First-principles data

crystal  symmetry  system  functional  result
RbCoMn2O6  P-31m  temperature: 300  Boltzmann equation in r²SCAN+U  mean width of the phonons, as a share of their frequency, in r2SCAN+U at 300 K 0.7 %; share of the lattice thermal conductivity that is tunnelling between modes at 300 K by the Boltzmann equation in r2SCAN+U 1.19 %
CrTaO4  P2/m, No. 10  temperature: 300  Boltzmann equation in r²SCAN+U  mean width of the phonons, as a share of their frequency, in r2SCAN+U at 300 K 1.8 %; share of the lattice thermal conductivity that is tunnelling between modes at 300 K by the Boltzmann equation in r2SCAN+U 3.00 %
NaMoO2  P6_3/mmc, No. 194  temperature: 300  Boltzmann equation in r²SCAN+U  mean width of the phonons, as a share of their frequency, in r2SCAN+U at 300 K 1.4 %; share of the lattice thermal conductivity that is tunnelling between modes at 300 K by the Boltzmann equation in r2SCAN+U 1.18 %
Ca2AgNi2V2O8(AsO4)  P2_1/c, No. 14  temperature: 300  Boltzmann equation in r²SCAN+U  mean width of the phonons, as a share of their frequency, in r2SCAN+U at 300 K 4.1 %; share of the lattice thermal conductivity that is tunnelling between modes in r2SCAN+U at 300 K 56 %
HgNiO2  R-3m, No. 166  temperature: 300  Boltzmann equation in r²SCAN+U  mean width of the phonons, as a share of their frequency, in r2SCAN+U at 300 K 1.4 %; share of the lattice thermal conductivity that is tunnelling between modes at 300 K by the Boltzmann equation in r2SCAN+U 0.60 %
AgPb2Zn2V3O12  I4_1/acd, No. 142  temperature: 300  Boltzmann equation in r²SCAN+U  mean width of the phonons, as a share of their frequency, in r2SCAN+U at 300 K 7.3 %; share of the lattice thermal conductivity that is tunnelling between modes in r2SCAN+U at 300 K 66 %
V2W2O11  P21/c  temperature: 300  Boltzmann equation in r²SCAN+U  mean width of the phonons, as a share of their frequency, in r2SCAN+U at 300 K 4.3 %; share of the lattice thermal conductivity that is tunnelling between modes in r2SCAN+U at 300 K 48 %
Ti4V2O11  P-1, No. 2  temperature: 300  Boltzmann equation in r²SCAN+U  mean width of the phonons, as a share of their frequency, in r2SCAN+U at 300 K 3.6 %; share of the lattice thermal conductivity that is tunnelling between modes at 300 K by the Boltzmann equation in r2SCAN+U 27.60 %
Fe3Ge2O8  C2/m, No. 12  temperature: 300  Boltzmann equation in r²SCAN+U  mean width of the phonons, as a share of their frequency, in r2SCAN+U at 300 K 1.7 %; share of the lattice thermal conductivity that is tunnelling between modes at 300 K by the Boltzmann equation in r2SCAN+U 4.36 %
Pb2NiWO6  Pnma, No. 62  temperature: 300  Boltzmann equation in r²SCAN+U  mean width of the phonons, as a share of their frequency, in r2SCAN+U at 300 K 7.2 %; share of the lattice thermal conductivity that is tunnelling between modes in r2SCAN+U at 300 K 45 %
BaCu2Ge2O7  Pnma, No. 62  temperature: 300  Boltzmann equation in r²SCAN+U  mean width of the phonons, as a share of their frequency, in r2SCAN+U at 300 K 1.8 %; share of the lattice thermal conductivity that is tunnelling between modes in r2SCAN+U at 300 K 16 %
AgPb2Mg2V3O12  I4_1/acd, No. 142  temperature: 300  Boltzmann equation in r²SCAN+U  mean width of the phonons, as a share of their frequency, in r2SCAN+U at 300 K 5.1 %; share of the lattice thermal conductivity that is tunnelling between modes in r2SCAN+U at 300 K 59 %